Q: What does r2SCAN+SOC give for neutral V_N (site 3 of 7) in InGa7N7As (Pm) (32-atom supercell, elemental reference states) (remark: doubtful: it includes the strain energy of another functional's geometry)?
A: The energy of formation is 1.92 eV.

Q: What does PBEsol+DMFT give for Ni3ZnSi2 (P6/mmm)?
A: The largest long-lived d-shell local moment in the paramagnetic state is 0.034 μB and the largest equal-time local magnetic moment of any d shell is 0.948 μB.

Q: What does HSE give for Rb2MnF5 (P4/mmm) (remark: not the ground state)?
A: The cell parameter a is 6.119 Å, the lattice parameter c is 4.185 Å, the crystal density is 3.401 g/cc, the mean nearest-neighbor separation is 2.183 Å and the mean separation ⟨d⟩ between rubidium and its 10 closest neighbors is 3.032 Å.
Measurements on it find a = 6.1, c = 4.14 Å (tetragonal).

Task: estimate the MACE-MPA-0 (machine-learned potential) result for VPtGa (I4mm).
Answer: volume per atom 14.5 A^3/atom

Task: estimate the MACE-MPA-0 (machine-learned potential) result for the (11-20) surface of Sr2NiCu3Si2 (P3m1) (thickness t = 6.1 Å).
Answer: surface energy σ 1.01 J/m^2

Task: estimate the GGA-PBEsol result for Nb5Ga2Sb (I4/mcm).
Answer: density of electronic states g(E) within roughly 0.4 eV on either side of the Fermi level 0.374 states/eV per atom

Q: What does r²SCAN give for neutral Zr_Hf in HfZr2S6 (P-3m1) (36-atom supercell, elemental reference states)?
A: The energy of formation is -0.20 eV.

Q: What does HSE give for the (110) surface of Ag5Te2Se (C2/c) (thickness t = 8.7 Å)?
A: The theoretical Eg^dir is 0.223 eV.

Task: estimate the HSE result for the (010) surface of YSeO3F (P21/m) (thickness t = 10.5 Å).
Answer: theoretical energy band gap 5.38 eV

Q: What does WC give for ordered Zn0.5Cd0.5SiAs2 (C2) (remark: doubtful: it includes the strain energy of another functional's geometry)?
A: The excess enthalpy over a mechanical mixture of I-42d ZnSiAs2 and I-42d CdSiAs2 is 8.758 meV atom⁻¹.

Q: What does HSE06+D3 give for a sheet of AuPS2 (Pm) (1 layer)?
A: The mean nearest-neighbor separation is 2.103 Å, the thickness t measured between outermost atomic centres is 2.930 Å, the cell parameter a is 3.218 Å and the cell parameter along the b axis is 5.532 Å.

Task: estimate the r²SCAN result for YZnAsO (R-3m).
Answer: hole effective mass mh* harmonically averaged over directions 0.311 m_0

Q: What does LDA give for ordered Mg0.5Cd0.5S0.5Se0.5 (Cm)?
A: The electron band mass is 0.14 m_0.

Q: What does SG4 give for neutral As_In (site 2 of 4) in In7AsSb6 (I-4m2) (28-atom supercell, elemental reference states) (remark: doubtful: it includes the strain energy of another functional's geometry)?
A: The energy of formation is 1.30 eV.

Task: estimate the r²SCAN result for Pb2CdSSe2 (C2).
Answer: theoretical energy band gap 0.66 eV

Task: estimate the GGA-PBEsol result for Ag_Cu (7-fold site) in SrCuBi (R3m) (sublattice concentration 1/8).
Answer: substitutional energy -0.15 eV

Task: estimate the r²SCAN result for Ga_Ge in Bi2Ge3O9 (P63/m) (sublattice concentration 1/6) (remark: doubtful).
Answer: total spin magnetic moment of the cell 0.437 μB and largest atomic spin magnetic moment 0.047 μB

Task: estimate the mBEEF result for CaPb2SnTe4 (P2/m).
Answer: volume per atom 33.7 A^3/atom

Q: What does HSE give for a thin film exposing the (111) face of TaRh3 (thickness: approx. 11 Å)?
A: The theoretical energy band gap is 0.00 eV.

Task: estimate the rVV10 result for VW2TaS8 (P3m1).
Answer: density of electronic states g(E) within roughly 0.4 eV on either side of the Fermi level 0.291 states/eV per atom, near-EF spin polarization -18.09 % and largest atomic spin magnetic moment 0.800 μB

Q: What does GGA-PBEsol give for Zn_Mg in MgYIn (P-62m) (x_Zn = 11.1%)?
A: The density of electronic states g(E) within roughly 0.4 eV on either side of the Fermi level is 0.339 states/eV per atom.

Q: What does HSE give for the (11-20) surface of TlCdAsBr6 (P312) (thickness t = 3.5 Å)?
A: The theoretical Eg^dir is 2.918 eV.

Task: estimate the HSEsol result for a thin film exposing the (10-11) face of MgPd6Ga8 (roughly 12 angstroms thick, using the ordered phase's crystallographic axes, outermost gallium atoms replaced by indium).
Answer: density of electronic states g(E) within roughly 0.2 eV on either side of the Fermi level 0.239 states/eV per atom

Q: What does r2SCAN+SOC give for the (100) surface of CaCu2As2 (P4/nmm) (6.2 Å film)?
A: The work function is 4.39 eV.